CdZn3S2Se2 (R3m), +2.4% biaxial strain in the (11-20) plane, other dimensions held; GGA-PBEsol; lowest optical phonon at the zone centre (negative if imaginary): 40.39 cm⁻¹
WSeTe, two-dimensional crystal; GGA-PBEsol; lowest optical phonon at the zone centre (negative if imaginary): 140.2 cm⁻¹
TiO2-II (Pbcn), +1.6% uniaxial strain along [001], other dimensions held; GFN1-xTB (tight binding); lowest optical phonon at the zone centre (negative if imaginary): 128.8 cm⁻¹
scandium bismuth iron oxide (ScBi2FeO6) (R3, rhombohedral), uniaxial strain ε = -1.5% along [0001]; PET-OMat-S (machine-learned potential) (remark: not the ground state); lowest optical phonon at the zone centre (negative if imaginary): 82.45 cm⁻¹
intermetallic MgAgZn2 (Fm-3m, cubic), at 12 GPa; GGA-PBEsol; lowest optical phonon at the zone centre (negative if imaginary): 157.3 cm⁻¹
potassium tin sulfide (K4SnS4) (P-43m, cubic); GGA-PBEsol; lowest optical phonon at the zone centre (negative if imaginary): 45.15 cm⁻¹; mean electronic relative permittivity: 3.702; long-wavelength refractive index (mean over directions): 1.924; birefringence (extraordinary less ordinary index): 0.000
ordered KCd0.5Zn0.5As (P-6m2, hexagonal); GGA-PBEsol; lowest optical phonon at the zone centre (negative if imaginary): 42.60 cm⁻¹
cubic AlAs, (001)-plane biaxial strain: -3%, cell clamped out of plane; LAK; lowest optical phonon at the zone centre (negative if imaginary): 386.6 cm⁻¹
rock-salt SnP (Fm-3m, cubic), -4.5% strain along [001], no Poisson relaxation; vdW-DF2; lowest optical phonon at the zone centre (negative if imaginary): -98.36 cm⁻¹
BiBPAs (R3m, rhombohedral); PET-OMAD-S (machine-learned potential); lowest optical phonon at the zone centre (negative if imaginary): 56.12 cm⁻¹
PbSi3C2Ge2 (Pm, monoclinic); SevenNet-l3i5 (machine-learned potential) (remark: doubtful: it relaxed to a cell whose proportions differ from the given one's by over 8%); lowest optical phonon at the zone centre (negative if imaginary): 62.36 cm⁻¹
Cu4NH (P-43m, cubic), in the Cu4NF lattice; GGA-PBEsol; lowest optical phonon at the zone centre (negative if imaginary): -41.22 cm⁻¹
B2NP (Cmm2), at 6 GPa; PET-OMAD-S+D3(BJ) (machine-learned potential); lowest optical phonon at the zone centre (negative if imaginary): -115.8 cm⁻¹
ordered Sc0.5Al0.5Hf2N (P-6m2, hexagonal); MACE-MPA-0 (machine-learned potential); lowest optical phonon at the zone centre (negative if imaginary): 42.99 cm⁻¹
ordered GaP0.25As0.75 (Amm2, orthorhombic); GGA-PBEsol; lowest optical phonon at the zone centre (negative if imaginary): 59.27 cm⁻¹
NaSnFBr2 (P4/mmm, tetragonal); GGA-PBEsol; lowest optical phonon at the zone centre (negative if imaginary): -86.56 cm⁻¹
sodium yttrium selenide (NaYSe2) (R-3m, rhombohedral); MACE-MPA-0 (machine-learned potential); lowest optical phonon at the zone centre (negative if imaginary): 115.3 cm⁻¹
anti-K2NiF4-type Ca4As2O; r²SCAN; lowest optical phonon at the zone centre (negative if imaginary): 107.3 cm⁻¹; mean electronic relative permittivity: 6.919; long-wavelength refractive index (mean over directions): 2.631
titanium chromium nitride (TiCrN2) (Pmm2, orthorhombic), in the TiWN2 lattice; SevenNet-l3i5 (machine-learned potential); lowest optical phonon at the zone centre (negative if imaginary): -226.8 cm⁻¹
Ge5C3 (P-43m, cubic), uniaxial strain ε = -2% along [001]; GGA-PBE; lowest optical phonon at the zone centre (negative if imaginary): 135.1 cm⁻¹
Ca2H2ClBr (P4mm, tetragonal); PET-MAD-S 1.6+D3(BJ) (machine-learned potential); lowest optical phonon at the zone centre (negative if imaginary): 107.9 cm⁻¹
WC-type MoN (P-6m2), +2.4% biaxial strain in the (0001) plane; vdW-DF-cx; lowest optical phonon at the zone centre (negative if imaginary): 466.5 cm⁻¹
tetradymite-type Sb2SeTe2 (R-3m), -1.6% biaxial strain in the (0001) plane; PBE+D3(BJ); lowest optical phonon at the zone centre (negative if imaginary): 49.52 cm⁻¹
ordered Cd0.6Hg0.4S0.8Se0.2 (R3m, rhombohedral); revPBE+D3(BJ); lowest optical phonon at the zone centre (negative if imaginary): 14.92 cm⁻¹
ordered AlP0.8As0.2 (I-4m2, tetragonal); PET-OMAD-S (machine-learned potential); lowest optical phonon at the zone centre (negative if imaginary): 81.15 cm⁻¹
intermetallic RuCuAl4 (Cmmm, orthorhombic); SevenNet-l3i5 (machine-learned potential); lowest optical phonon at the zone centre (negative if imaginary): -83.33 cm⁻¹
ordered Na0.5Li0.5TaO3 (R3, rhombohedral); GGA-PBE; lowest optical phonon at the zone centre (negative if imaginary): 121.1 cm⁻¹; mean electronic relative permittivity: 4.977; long-wavelength refractive index (mean over directions): 2.231; birefringence (extraordinary less ordinary index): -0.004
ScCuSTe (Pmm2), -3% uniaxial strain along [001], other dimensions held; PET-OMat-S (machine-learned potential); lowest optical phonon at the zone centre (negative if imaginary): 84.60 cm⁻¹
yttrium lutetium oxide (YLuO3) (R3c, rhombohedral); GGA-PBEsol; lowest optical phonon at the zone centre (negative if imaginary): 125.0 cm⁻¹
α-cristobalite SiO2 (P41212), at 6 GPa; r²SCAN+rVV10; lowest optical phonon at the zone centre (negative if imaginary): 91.64 cm⁻¹
ordered In0.25Al0.75Sb (Pmm2, orthorhombic); GGA-PBE; lowest optical phonon at the zone centre (negative if imaginary): 44.62 cm⁻¹
ordered Zr0.5Ti0.5S2 (P-3m1, trigonal), biaxially strained by -2.4% in the (0001) plane; MACE-MPA-0+D3(BJ) (machine-learned potential); lowest optical phonon at the zone centre (negative if imaginary): 26.46 cm⁻¹